Within GGA-PBEsol, the (11-20) surface of Ba2PdSe [R-3m] (9.1 Å film) is found to have an ionization potential (IP) of 3.3 eV. The (101) surface of Mg2Rh2Zn [P4/mbm] (13.2 Å film) was studied in r²SCAN, where its average nearest-neighbor distance equals 2.520 angstrom, its slab thickness between the outermost nuclei equals 12.27 angstrom and its minimum atomic pair distance r_min equals 2.415 angstrom. A Cr_{Ti} center (site 4 of 5) in Hf2ZrTi5N8 [R3m] (6.67% Cr) was studied in N12, where its density of electronic states g(E) within roughly 0.4 eV on either side of the Fermi level equals 0.401 states/eV per atom, its spin polarization around the Fermi energy equals -0.10 %, its total magnetic moment per cell equals 1.936 μ_B and its largest single-site spin moment (m_max) equals 1.872 μ_B. Zn2SSe [I-42d] was studied in MACE-MPA-0 (machine-learned potential), where its bulk elastic modulus equals 63 GPa. Within GGA-PBEsol, a neutral Vac_{Al} center in Fe2Pt3Al [Cmmm] (36-atom cell) is found to have a mean outward displacement of first-shell atoms from the defect site of -0.045 angstrom and a maximum host-atom displacement of 0.191 angstrom. The (111) surface of Rb2ReI6 [Fm-3m] (6.5 Å film) was studied in HSE (remark: not the ground state), where its ionization potential (IP) equals 6.2 eV. Within GGA-PBEsol, an Al_{Pt} center (next to 2 Co and 10 Pt) in CoPt5 [P-62m] (1 in 30) is found to have a substitutional energy of -2.5 eV. A neutral Ar_{i} center in Sr2NbO4 [I4/mmm] (35-atom cell, from the pure elements) was studied in HSE (remark: doubtful: it includes the strain energy of another functional's geometry), where its E_f equals 2.8 eV. HfAgZn14 [Amm2] was studied in v2-sregTM, where its density of electronic states g(E) within roughly 0.4 eV on either side of the Fermi level equals 0.299 states/eV per atom. NiTe [I4/m] was studied in mBEEF, where its density of electronic states g(E) within roughly 0.2 eV on either side of the Fermi level equals 0.623 states/eV per atom. Within r2SCAN+rVV10, an Au_{Cu} center in a sheet of Cu2CrS4 (1 in 8) is found to have an E_vac − E_CBM of 5.1 eV. Within BEEF-vdW, Bi substituting for Ge in Mg8SiGe3 [Pm-3m] (1 in 6) is found to have a calculated gap between the highest occupied and lowest unoccupied levels of 0.000 eV. Re substituting for Mn in MnFeCo2Ni4 [C2/m] (1 in 4) was studied in BEEF-vdW (remark: doubtful: it includes the strain energy of another functional's geometry), where its substitutional energy equals 0.5 eV. A Br_{I} center in potassium dichloroiodate (KICl2) [R-3m] (1 in 7) was studied in HISS, where its calculated largest Eg near the Fermi energy equals 3.788 eV and its calculated gap between the highest occupied and lowest unoccupied levels equals 3.788 eV. Within rev-vdW-DF2, a nanosheet of PtSSe [Pm] (2 layers) is found to have an ionization potential (IP) of 5.4 eV. Within optB88-vdW, the (11-20) surface of Zr2AlN [R-3m] (4.8 Å film) is found to have a work function Φ of 3.1 eV. Within HSE, the (11-20) surface of Hf4InC2As [P-6m2] (6.7 Å film) (remark: doubtful: it includes the strain energy of another functional's geometry) is found to have a surface formation energy of 2.2 J/m^2. Within GGA-PBEsol, the (100) surface of KHI2 [I4/mcm] (11.8 Å film) is found to have a calculated Eg^dir of 4.002 eV. Within r²SCAN, the (10-10) surface of CaAs [P-62m] (11.3 Å film) is found to have a surface formation energy of 1.0 J/m^2. VGa4 [Im-3m] was studied in r²SCAN, where its net magnetic moment μ equals 0.2 μB/atom. Within GGA-PBEsol, a Pb_{Ag} center (site 2 of 2) in Ag3NbSe2Te2 [Cmm2] (1 in 12) is found to have a substitutional energy of 1.1 eV. A Ge_{As} center in Ti3As [I-4] (12.5% Ge) was studied in MS-PBEl, where its density of electronic states g(E) within roughly 0.4 eV on either side of the Fermi level equals 0.840 states/eV per atom. A nanosheet of MnSeF [P3m1] (2 layers) was studied in rVV10 (remark: doubtful), where its work function Φ equals 5.3 eV. A neutral H_{i} center in PtNi6Ge [P-6m2] (24-atom cell, from the pure elements) was studied in MS-PBEl (remark: doubtful: it includes the strain energy of another functional's geometry), where its E_f equals 0.2 eV. Ti12Mo2FeNi [Cmmm] was studied in EAM (force field), where its polycrystalline transverse sound velocity equals 2.718 km s⁻¹ and its Debye characteristic temperature from elastic data equals 357.1 K. A neutral P vacancy (next to 3 Ga and 1 In) in InGa5P3As3 [Pmm2] (24-atom cell) was studied in DFT-LDA (remark: doubtful), where its total magnetic moment per cell equals 0.003 μ_B and its largest single-site spin moment (m_max) equals 0.000 μ_B. Within HSE, a neutral Nb_{Ga} center in Nb6PdGa [Pm-3] (32-atom cell) is found to have a density of electronic states g(E) within roughly 0.4 eV on either side of the Fermi level of 0.934 states/eV per atom. La2Pd4AgGa3 [P-4m2] was studied in mBEEF, where its calculated band gap Eg equals 0.0 eV. A Cr_{Ti} center in CaTi2O4 [Cmcm] (1 in 12) was studied in r²SCAN (remark: doubtful: the cells may be in different spin or electronic states, so their differences needn't come from the stated change), where its density of electronic states g(E) within roughly 0.4 eV on either side of the Fermi level equals 0.332 states/eV per atom. A (110) film of CaLa (about 10 Å thick ({100} on the underlying cubic axes), with Ba for the outermost Ca) was studied in GGA-PBEsol, where its work function Φ equals 2.5 eV. A Ba_{K} center (site 1 of 2) in K3Ta2PbO9 [P-3m1] (1 in 6) was studied in GGA-PBEsol, where its density of electronic states g(E) within roughly 0.4 eV on either side of the Fermi level equals 0.375 states/eV per atom. The (010) surface of K2AgAuS2 [C2/m] (9.5 Å film) was studied in HSE, where its average nearest-neighbor distance equals 2.632 angstrom, its slab thickness between the outermost nuclei equals 6.704 angstrom and its minimum atomic pair distance r_min equals 2.321 angstrom.